Calculated properties

We ran PBEsol on r²SCAN+rVV10 geometries on a free-standing (-201) film of 6 cation layers cut from β (C2/m) Ga2O3 (indexed on a 12.2 × 3.0 × 5.8 Å cell, 2×1 cell, with 2 HCl taken up on each face per 45 Å² cell) (remark: not checked against measurements; sensitive to the arrangement of H) and found that its size of the vacuum-level shift from one face to the other is 0.00 eV.

We ran HSE06 on r²SCAN+rVV10 geometries on a slab model of the antipolar orthorhombic Pbca Hf0.5Zr0.5O2 (100) surface (free-standing, 6 cation layers) (indexing cell 10.0 × 5.2 × 5.1 Å, alternate-plane Hf/Zr order, substitution per face: 2 NH for O per 27 Å²) (remark: not checked against measurements; sensitive to the arrangement of H) and found that its size of the vacuum-level shift from one face to the other is 0.00 eV and its IE shift vs. bare film (from bulk Ev, avg. of both faces) is -1.61 eV.

We ran r²SCAN on r²SCAN+rVV10 geometries on an unsupported monoclinic θ-Al2O3(001) film (C2/m, 6 cation layers) (indexed with a = 11.8 Å, b = 2.9 Å, c = 5.6 Å, (2×1) slab, each surface with 3 adsorbed H2O per 34 Å²) (remark: not checked against measurements; some molecules are loosely bound and turn easily; sensitive to the arrangement of H) and found that its size of the vacuum-level shift from one face to the other is 0.48 eV.

When a free-standing (10-10) film of 6 cation layers cut from wurtzite (P63mc) ZnO (2×1 cell, with 2 × (O replaced by NH) on each face per 34 Å² cell) is calculated with r²SCAN on r²SCAN+rVV10 geometries (remark: not checked against measurements; unsure, as the film's gap is nearly or fully closed in r2SCAN+rVV10; sensitive to the arrangement of H), the size of the vacuum-level shift from one face to the other is 0.00 eV.

We ran r²SCAN+rVV10 on a freestanding (111)-oriented film of cubic HfO2 (P-43m, 5 cation layers thick) (with 2 adsorbed H2O per face in a 44 Å² surface unit cell) (remark: not checked against measurements; the film left that phase as it relaxed, and what it became depends on the search; sensitive to the arrangement of H) and found that its size of the vacuum-level shift from one face to the other is 1.16 eV.

We ran r²SCAN on r²SCAN+rVV10 geometries on an unsupported 5-cation-layer ZrO2 (101) slab cleaved from the tetragonal P42/nmc phase (top and bottom surfaces each with 3 H2O added per 45 Å², Miller indices of the 3.6 × 3.6 × 5.2 Å cell) (remark: not checked against measurements; sensitive to the arrangement of H) and found that its size of the vacuum-level shift from one face to the other is 0.00 eV.

We ran r²SCAN on r²SCAN+rVV10 geometries on a (11-20) slab in vacuum with 10 cation layers cleaved from bulk wurtzite AlN (space group P6_3mc) (with 1 adsorbed HF per face in a 27 Å² surface unit cell) (remark: not checked against measurements; sensitive to the arrangement of H) and found that its size of the vacuum-level shift from one face to the other is 0.01 eV.

We ran LDA on r²SCAN+rVV10 geometries on a free-standing (100) film of 8 cation layers cut from rock salt (Fm-3m) MgO (2×2 cell, with 2 HF taken up on each face per 35 Å² cell) (remark: not checked against measurements; sensitive to the arrangement of H) and found that its size of the vacuum-level shift from one face to the other is 0.00 eV.

We ran r²SCAN+rVV10 on a substrate-free cubic CeO2 film (Fm-3m fluorite phase, (111) orientation, 5 cation layers) (with 7 adsorbed H2O per face in a 51 Å² surface unit cell) (remark: not checked against measurements; some molecules are loosely bound and turn easily; sensitive to the arrangement of H) and found that its size of the vacuum-level shift from one face to the other is 0.00 eV and its IE shift vs. bare film (from bulk Ev, avg. of both faces) is -0.68 eV.

When a (10-10) slab in vacuum with 6 cation layers cleaved from bulk wurtzite GaN (space group P6_3mc) (2×1 surface unit cell, area 33 Å², HF adsorbed on both sides, 2 on each) is calculated with LDA on r²SCAN+rVV10 geometries (remark: not checked against measurements; sensitive to the arrangement of H), the size of the vacuum-level shift from one face to the other is 0.00 eV.

When a freestanding (100)-oriented brookite (Pbca) TiO2 film 6 cation layers thick (top and bottom surfaces each with 1 NH3 added per 28 Å², Miller indices of the 9.2 × 5.4 × 5.1 Å cell) is calculated with r²SCAN on r²SCAN+rVV10 geometries (remark: not checked against measurements; sensitive to the arrangement of H), the size of the vacuum-level shift from one face to the other is 0.00 eV.